We ran vdW-DF-cx on K2NiF4-type RuSr2O4(001) (19.0 Å film) and found that its calculated band gap is 0.00 eV. When InCuLu(10-10) (P-62m) (18.9 Å film) is calculated with AM05, the calculated band gap is 0.00 eV. When a sheet of Ge2SeTe (P21/m) (1 layer) is calculated with HSE, the calculated band gap is 0.91 eV. We ran HSE on the neutral point defect v_C (site 1 of 4) in Ta4Hf3C7 (C2/m) (42-atom cell, from the pure elements) (remark: doubtful: it includes the strain energy of another functional's geometry) and found that its ΔE_f is 0.81 eV. We ran r²SCAN+SOC on In2La6N(111) (Fm-3m) (5.8 Å film) and found that its surface energy per unit area is 0.77 J/m^2. We ran PET-OMat-S (machine-learned potential) on CaAg2Sn (Pmmn) (remark: doubtful: it relaxed to a cell whose proportions differ from the given one's by over 8%; without LO-TO splitting) and found that its highest phonon wavenumber at q = 0 (without LO–TO splitting) is 171 1/cm. When Ni2ScGe3 (I4/mmm) is calculated with LDA (remark: doubtful: it includes the strain energy of another functional's geometry), the formation energy from the elements is -0.51 eV per atom. We ran GGA-PBEsol on La2RbCsO4(11-20) (P-6m2) (9.3 Å film) and found that its surface energy per unit area is 0.67 J/m^2. We ran r²SCAN on Pt2Mo2NbSi6 (Cm) and found that its mean Mo–neighbor distance (10 nearest neighbors) is 2.689 angstrom. When the point defect Cr_Zr in Zr2Si (I4/mcm) (25% Cr) is calculated with r²SCAN+SOC, the density of states N(E) averaged over approximately E_F ± 0.4 eV is 0.585 states/eV per atom, the total magnetic moment per cell is 1.877 Bohr magnetons, the largest atomic spin magnetic moment is 3.335 Bohr magnetons and the maximum absolute local orbital moment is 0.018 Bohr magnetons. When Zr2VTe4 (C2/m) is calculated with HSE, the net magnetization is 0.27 Bohr magnetons per atom. When ZnHgCdSe3(010) (Cm) (6.3 Å film) is calculated with HISS, the EA is 3.88 eV.